r2SCAN run on As1 Mn3 (Cmcm) finished: highest phonon frequency = 270 cm-1, mean phonon frequency = 161 cm-1, Debye temperature of the mean phonon frequency = 309 K, widest phonon gap = 0 cm-1, zero point energy = 29.9 meV/atom, isochoric specific heat at 298 K = 0.394 J/(g K)
r²SCAN with spin–orbit coupling run on F6 Hg3 S2 Si1 (P-3m1), electron transport finished: Seebeck coefficient at 300 K (doping 1e+18 per cm³) = -459 μV/K, Seebeck coefficient at 300 K (doping 1e+19 per cm³) = -264 μV/K, Seebeck coefficient at 300 K (doping 1e+20 per cm³) = -97 μV/K, Seebeck coefficient at 300 K (doping 1e+21 per cm³) = -23 μV/K
r²SCAN with spin–orbit coupling run on Sr3GeN3 (R-3) (remark: The undoped crystal's own electrons and holes change the coefficient by 10 μV/K or more up to 10¹⁹ per cm³ at 600 K and up to 10²⁰ at 900 K, and the second set's often at heavier doping and lower temperature too. Those values, of which some even have their sign reversed, hang on the gap, and on giving electrons and holes the same relaxation time. r2SCAN usually makes a gap too narrow. HSE06 gives these bands a gap of 0.79 eV) finished: undoped Seebeck coefficient (300 K) = -11 μV/K, undoped Seebeck coefficient (600 K) = -33 μV/K, undoped Seebeck coefficient (900 K) = -45 μV/K
r²SCAN+U run on Ge1 Mn1 O6 Ti1 (P4_2nm), T = 600 K finished: frequency below which heat is carried (50%) = 107 cm-1, frequency below which heat is carried (90%) = 299 cm-1
r²SCAN+rVV10 run on Cs3 Pa1 S6 Sr2 (C2/m) finished: mean on site force constant (Cs) = 33 N/m, mean on site force constant (Sr) = 85 N/m, mean on site force constant (Pa) = 259 N/m, mean on site force constant (S) = 84 N/m
r²SCAN+rVV10 run on Ba4 Se6 Zr1 (R-3c), T = 600 K finished: lattice thermal conductivity = 0.71 W/(m K), isotopically pure lattice thermal conductivity = 0.71 W/(m K), lattice thermal conductivity in 100 nm grains = 0.64 W/(m K), lattice thermal diffusivity = 0.55 mm²/s, isochoric heat capacity = 1.30 MJ/(m³ K), heat capacity weighted anharmonic linewidth percent of frequency = 4.4
r2SCAN run on Ru4 Si3 (Pnma) finished: rms displacement at 298 K (Ru, a) = 0.060 Å, rms displacement at 298 K (Ru, b) = 0.061 Å, rms displacement at 298 K (Ru, c) = 0.059 Å, rms displacement at 298 K (Si, a) = 0.080 Å, rms displacement at 298 K (Si, b) = 0.063 Å, rms displacement at 298 K (Si, c) = 0.074 Å
r2SCAN run on Cd2 Cu1 O8 P2 (P-1) finished: highest phonon frequency = 1142 cm-1, highest longitudinal phonon frequency at gamma = 1127 cm-1, mean phonon frequency = 445 cm-1, Debye temperature of the mean phonon frequency = 853 K, widest phonon gap = 284 cm-1, zero point energy = 82.7 meV/atom
r2SCAN run on Ca4 O6 Rh1 (R-3c) finished: rms displacement along one axis at 0 K (Ca) = 0.047 Å, rms displacement along one axis at 0 K (Rh) = 0.030 Å, rms displacement along one axis at 0 K (O) = 0.058 Å
r²SCAN with spin–orbit coupling run on Cd2As3I (C2/c), electrons finished: Seebeck coefficient at 300 K (doping 1e+18 per cm³) = -403 μV/K, Seebeck coefficient at 300 K (doping 1e+19 per cm³) = -214 μV/K, Seebeck coefficient at 300 K (doping 1e+20 per cm³) = -79 μV/K, Seebeck coefficient at 300 K (doping 1e+21 per cm³) = -26 μV/K
r²SCAN+rVV10 run on CuSbAs2 (I-42d), at 300 K finished: frequency below which heat is carried (50%) = 42 cm-1, frequency below which heat is carried (90%) = 87 cm-1
r2SCAN run on Ca1 O6 Ru2 (P-31m) (remark: without LO-TO splitting) finished: top optical phonon = 651 cm-1
r²SCAN+rVV10 run on Sr2MnHfSe5 (Cmc21), at 600 K finished: lattice thermal conductivity within one 100 nm grain (a) = 0.89 W/(m K), lattice thermal conductivity within one 100 nm grain (b) = 0.45 W/(m K), lattice thermal conductivity within one 100 nm grain (c) = 0.39 W/(m K)
PBEsol with spin–orbit coupling run on Sc1 Te2 (Immm) finished: superconducting temperature at other mu star (0.10) = 0.60 K, superconducting temperature at other mu star (0.16) = 0.00 K
r²SCAN and r²SCAN+rVV10 run on BaLaAgTe2Se (Cmcm) finished: static permittivity = 14
HSE06 with spin–orbit coupling run on Ge1 P2 Se6 (R3), valence-band holes finished: Seebeck coefficient at 300 K (doping 1e+18 per cm³) = 668 μV/K, Seebeck coefficient at 300 K (doping 1e+19 per cm³) = 470 μV/K, Seebeck coefficient at 300 K (doping 1e+20 per cm³) = 279 μV/K, Seebeck coefficient at 300 K (doping 1e+21 per cm³) = 119 μV/K